Q: What does HSE06 on r2SCAN geometries (VASP) give for the Ti-on-Si substitutional defect at the (0001)-plane I3 (T2) SF in Si (space group P6_3/mmc) (charge 0, relative to its site in the bulk) (remark: not checked against measurements)?
A: The site energy (1.2 Å from the fault's middle, in hexagonal stacking) is 0.074 eV, the site energy (2.0 Å from the fault's middle, in cubic stacking) is 0.074 eV and the site energy (4.3 Å from the fault's middle, in cubic stacking) is 0.062 eV.

Task: estimate the r2SCAN+rVV10//rev-vdW-DF2 result for the reaction Ir(acac)(CO)2* → Ir(CO)2* + acac* on Ir(111) precovered with 1.2 acac per nm² (1.61 nm² cell, acac: acetylacetonate) (remark: the same calculation in rev-vdW-DF2 missed its lab check on clean surfaces' barriers; the saddle has no imaginary mode on a rigid slab; DFT didn't follow the whole path).
Answer: activation barrier from the adsorbed reactant 0.98 eV, energy of the transition state relative to the gas-phase reactant -2.34 eV and energy of the transition state less that on the clean surface, both relative to the gas 0.05 eV